HSE06 gives rhenium replacing hafnium in monoclinic HfO$_2$ (space group P2$_1$/c) (net spin 0 μB at charge +3 and 1 μB at charge +2) (remark: the host also self-traps holes; such energies were too low in their lab check) a vertical emission energy for radiative capture of a hole by the defect in charge state +2 of 0.36 eV and a vertical optical transition energy for hole ionization at q = +3 of 2.15 eV.
r2SCAN+rVV10 gives (3-aminopropyl)triethoxysilane adsorbed on β-Si3N4(0001) with 6.0 NH2 and 6.0 NH per nm² (coverage 0.67 per nm², intact) a shortest hydrogen-to-acceptor distance, N-H···N, with the H from the adsorbate of 2.03 Å.